{"compound": "amorphous SiO2 with a surface OH density of 4.1 nm⁻²", "system": "band of the Si-O stretch of OH bonded to Si (mixed with the motion of the slab's own bonds; the lower in wavenumber of 2 such; one mode per cell) at the reacting site before the step O-H* + Si(nPr)Cl3 → O-Si(nPr)Cl2* + HCl, 1.5 nm² supercell", "method": "PBEsol", "remark": "one small patch, and a learned potential made the glass", "average length of the stretching bonds [Å]": 1.646}
{"compound": "clean Si(001)-2×1", "system": "band of the Si-H stretch of SiH bonded to Ge and two Si (one mode per cell) at the reacting site after the step SiH2Cl2(g) → SiHCl2* + H* (at the two atoms of one dimer (bare Si and bare Ge)), 2.4 nm² cell", "method": "r²SCAN+rVV10", "remark": "the product may have lower forms", "average length of the stretching bonds [Å]": 1.491, "interatomic force constant along the bond axis, from the Cartesian Hessian [eV/Å²]": 16.3}
{"compound": "β-Si3N4(0001) with 6.0 NH2 and 6.0 NH per nm²", "system": "band of the symmetric N-H stretch of weakly hydrogen-bonded NH2 bonded to Si (2 modes per cell) at the reacting site after the step N-H* + Si(nPr)Cl3 → N-Si(nPr)Cl2* + HCl, 1.5 nm² cell", "method": "r²SCAN+rVV10", "remark": "the product may have lower forms", "average length of the stretching bonds [Å]": 1.011, "interatomic force constant along the bond axis, from the Cartesian Hessian [eV/Å²]": 41.9, "hydrogen-bond length from H to Cl or N [Å]": 2.50}